Calculated properties

ZnW17N18 (zinc tungsten nitride) (R3m) was studied in GGA-PBEsol (remark: doubtful: the average over energy may be far from the value at the Fermi level itself, and can even change the other way), where its density of states within about 0.4 eV of the Fermi energy equals 0.463 states/eV per atom.

Within GGA-PBEsol, C-site B (next to 3 Si and 1 Ta) in Ti2TaSiC4 (P3m1) (substitution level 1/16) is found to have a density of states within about 0.4 eV of the Fermi energy of 0.242 states/eV per atom.

Within r²SCAN+SOC, a neutral B interstitial in Hf3Zr3In (P63/m) (28-atom cell) is found to have a density of states within about 0.4 eV of the Fermi energy of 0.863 states/eV per atom.

Mo substituting for Zr in ZrCu5 (P6/mmm) (1 in 6) was studied in GGA-PBEsol, where its density of states within about 0.4 eV of the Fermi energy equals 0.694 states/eV per atom.

Nb-site Ni in Nb-Ir compound NbIr (P4/mmm) (substitution level 1/16) was studied in r²SCAN, where its density of states within about 0.4 eV of the Fermi energy equals 0.717 states/eV per atom.

Within r²SCAN, Al-site Sn in AlZr3C2 MAX phase (substitution level 1/6) is found to have a density of states within about 0.4 eV of the Fermi energy of 0.257 states/eV per atom.

A neutral Co vacancy (9-fold site) in Hf3Co3Ga (Cmcm) (42-atom cell) was studied in HISS, where its density of states within about 0.4 eV of the Fermi energy equals 0.483 states/eV per atom.

Within DFT-LDA, a neutral N vacancy (next to 1 Mo, 4 Ti and 1 Zr) in Zr2Ti4MoN7 (P-1) (42-atom cell) (remark: doubtful: the cells may differ in a second way, such as a distortion that only some of them made, so their differences needn't come from the stated change) is found to have a density of states within about 0.4 eV of the Fermi energy of 0.413 states/eV per atom.